Calculated properties

When C7H9LiO9S in P-1 is calculated with r2SCAN+rVV10, the elastic tensor component C11 is 34.8 GPa, the elastic tensor component C12 is 12.9 GPa, the elastic tensor component C13 is 15.4 GPa, the elastic tensor component C22 is 59.3 GPa, the elastic tensor component C23 is 17.0 GPa and the elastic tensor component C33 is 79.9 GPa. We ran r2SCAN on Zr3Mn2Al in P4/mmm and found that its imaginary part of the dielectric constant due to interband transitions at 0.5 eV is 62, its imaginary part of the dielectric constant due to interband transitions at 0.75 eV is 47, its imaginary part of the dielectric constant due to interband transitions at 1 eV is 41, its imaginary part of the dielectric constant due to interband transitions at 1.25 eV is 35, its imaginary part of the dielectric constant due to interband transitions at 1.5 eV is 41 and its imaginary part of the dielectric constant due to interband transitions at 2 eV is 24. When VO2 (vanadium(IV) oxide) in Pbca is calculated with r2SCAN+U, the m(V) is 0.81 μ_B. When CsZnBP2O8 in P-1 is calculated with r2SCAN shifted to the HSE06 gap, the n_∞ is 1.57, the high-frequency dielectric constant is 2.46, the refractive index at a wavelength of 589 nm is 1.58, the long-wavelength birefringence is 0.013, the Δn at 589 nm is 0.013 and the Abbe number (ν_d) is 83. We ran r2SCAN on HfAu6Zn in C2/m and found that its imaginary part of the dielectric constant due to interband transitions at 0.5 eV is 62, its imaginary part of the dielectric constant due to interband transitions at 0.75 eV is 44, its imaginary part of the dielectric constant due to interband transitions at 1 eV is 40, its imaginary part of the dielectric constant due to interband transitions at 1.25 eV is 40, its imaginary part of the dielectric constant due to interband transitions at 1.5 eV is 33 and its imaginary part of the dielectric constant due to interband transitions at 2 eV is 23. When recoil-free γ-ray resonance absorption by gold-197 in ScAuZn2 in F-43m is calculated with r2SCAN, the quadrupole splitting ΔE_Q of Au is 0.00 mm/s. We ran r2SCAN+rVV10 on Li(NH3)At in P21 and found that its EFG V_zz (Li) is -0.24 ×10²¹ V/m², its (V_xx − V_yy)/V_zz at the Li site is 0.00, its abs(C_Q) for Li is 0.233 MHz, its highest pure quadrupole resonance frequency of lithium is 0.117 MHz, its EFG V_zz (N) is -7.22 ×10²¹ V/m² and its (V_xx − V_yy)/V_zz at the N site is 0.02. When La2Pd3Ag in Pnma is calculated with r2SCAN, the EFG V_zz (Ag) is 2.54 ×10²¹ V/m² and the (V_xx − V_yy)/V_zz at the Ag site is 0.90. When V6PtSb in Pm-3 is calculated with r2SCAN, the E_form is -0.32 eV atom⁻¹. When C30H24MnN4O8 in P-1 is calculated with r2SCAN+rVV10, the ratio of bulk to shear moduli (K/G) is 2.34, the longitudinal speed of sound is 4.22 km s⁻¹, the shear wave velocity is 2.20 km s⁻¹, the Debye velocity is 2.46 km s⁻¹, the T_Debye is 345 K and the κ_ph,min is 1.1 W m-1 K-1. When Ra2H2S in P-3m1 is calculated with r2SCAN+SOC, the valence-band spin splitting is 0.00 meV, the VB spin-splitting coefficient α is 0.00 eV Å, the spin-splitting energy ΔE (CB) is 0.00 meV and the CB spin-splitting coefficient α is 0.00 eV Å. We ran r2SCAN+rVV10 on Tl2IrBr2Cl4 in C2/m and found that its m(Ir) is 0.45 μ_B, its m(Br) is 0.05 μ_B and its m(Cl) is 0.05 μ_B.